First-principles data

Calculations on rock-salt HfN (Fm-3m) with BEEF-vdW, with its ensemble's spread yield a formation energy per atom of -1.6 eV per atom. Measurements on it find a formation enthalpy of -369.3 kJ/mol (298 K).